Within LDA, Ni1 Ru1 in P4/mmm (under +3% shear between [001] and [100]) is found to have a lowest ω_opt(Γ) (< 0 if imaginary) of 176.1 cm-1.
Within PBE, wurtzite ZnTe is found to have a lowest ω_opt(Γ) (< 0 if imaginary) of 41.75 cm-1.
Al1 C4 Sn1 Ta6 in P-6m2 was studied in PET-OMAD-S (machine-learned potential), where its lowest ω_opt(Γ) (< 0 if imaginary) equals 38.74 cm-1.
Within SevenNet-0 (machine-learned potential), Pd2CrNiO4 in P2/m is found to have a lowest ω_opt(Γ) (< 0 if imaginary) of 16.87 cm-1.
Ag1 Au1 H5 Li3 in Imm2 was studied in PBE+D3(BJ), where its lowest ω_opt(Γ) (< 0 if imaginary) equals 31.67 cm-1.
Br2 K1 P1 Ti1 in P-6m2 was studied in PBEsol, where its lowest ω_opt(Γ) (< 0 if imaginary) equals 73.50 cm-1.
Within PET-OMat-S (machine-learned potential), Co1 Cu2 Ni2 in R3m is found to have a lowest ω_opt(Γ) (< 0 if imaginary) of 74.66 cm-1.
Within MS2, C1 Ga1 Li1 in P6_3/mmc is found to have a lowest ω_opt(Γ) (< 0 if imaginary) of -118.4 cm-1.